Simulation summary

HSE06 predicts that the (110) surface of TiNb2Mo in Fm-3m (9.1 Å film) has an electronic DOS in a window of about ±0.2 eV centered on the Fermi energy of 1.080 states/eV per atom.
r²SCAN gives Na substituting for Zr (13-fold site) in Zr6CoSn2 in P-62m (1 in 18) a substitution energy of 1.9 eV.
PBEsol gives tetragonal MgY$_{4}$In$_{3}$ in I4/mmm an elastic modulus C$_{33}$ of 70.56 GPa, an elastic modulus C$_{44}$ of 55.79 GPa, a Poisson's ratio (Hill) of 0.302, an isotropic aggregate V$_{P}$ of 4.062 km/s, a shear sound speed (polycrystalline) of 2.165 km/s and a Θ$_{D}$ (elastic) of 244.5 K.
r2SCAN+SOC gives Ca2RhIn3 in P63/mmc an electronic DOS in a window of about ±0.4 eV centered on the Fermi energy of 0.472 states/eV per atom.
PBEsol gives a film, in (100) orientation, of TiCoPtGa (thickness ≈ 10 Å, Pb substituted for the outermost Ga) an electronic DOS in a window of about ±0.2 eV centered on the Fermi energy of 0.841 states/eV per atom.
HSE06 predicts that monoclinic LaAg$_{4}$In$_{8}$ in C2/m has an electronic DOS in a window of about ±0.4 eV centered on the Fermi energy of 0.310 states/eV per atom.
HSE06 gives a Ge substitutional on Sb (site 3 of 4) in triclinic Ga$_{2}$AsSb in P1 (1 out of 8) a computed largest gap near E$_{F}$ of 0.638 eV and a computed energy gap between occupied and unoccupied states of 0.000 eV. Experimentally, undoped GaAs0.5Sb0.5 (alloy, F-43m) has a band gap of 0.81 eV.
PBEsol gives the neutral P vacancy (site 2 of 2) in rhombohedral Zr$_{4}$P$_{3}$S in R$\bar{3}$m (32-atom simulation cell, with respect to the elemental phases) an energy of formation of 2.9 eV.
r²SCAN predicts that neutral Ti on the Ta site (site 1 of 3) in monoclinic Ti$_{5}$Ta$_{5}$W$_{2}$ in C2/m (36-atom simulation cell) (remark: doubtful: the result may have an error that comes from the set-up or the analysis) has an average nearest-neighbor outward relaxation at the defect site of 0.009 Å.
HSE06 predicts that the (1 0 0) facet of orthorhombic K$_{2}$PtSb$_{2}$ in Cmcm (film thickness 13.8 Å) (remark: doubtful: the cells may differ in a second way, such as a distortion that only some of them made, so their differences needn't come from the stated change) has a computed E$_{g}$^dir of 1.375 eV.
HSE06 predicts that the (1 1 0) facet of tetragonal V$_{2}$MoCr in P4/mmm (film thickness 6.3 Å) has an electronic DOS in a window of about ±0.2 eV centered on the Fermi energy of 0.861 states/eV per atom.
PBEsol gives the (11$\bar{2}$0) facet of hexagonal Hf$_{2}$N$_{2}$Se in P6$_{3}$/mmc (film thickness 3.6 Å) a VBM depth below vacuum of 5.6 eV.
PBEsol gives a neutral Ga interstitial in hexagonal Sr$_{5}$InGa$_{5}$ in P$\bar{6}$m2 (33-atom simulation cell) an electronic DOS in a window of about ±0.4 eV centered on the Fermi energy of 0.482 states/eV per atom.
SCAN0 gives ZrGe2N4 in R3m a computed largest gap near E$_{F}$ of 2.876 eV and a computed energy gap between occupied and unoccupied states of 2.876 eV.
optB86b-vdW predicts that hexagonal TaNi$_{3}$ in P6$_{3}$/mmc has an electronic DOS in a window of about ±0.2 eV centered on the Fermi energy of 0.505 states/eV per atom.
PBEsol gives a Ti substitutional on In (4-fold site) in tetragonal In$_{3}$S$_{4}$ in I4$_{1}$/amd (1 out of 12) an electronic DOS in a window of about ±0.4 eV centered on the Fermi energy of 0.382 states/eV per atom, a spin polarization near E$_{F}$ of 6.01 %, a net spin magnetisation per cell of 1.042 Bohr magnetons and a maximum local spin moment of 0.524 Bohr magnetons.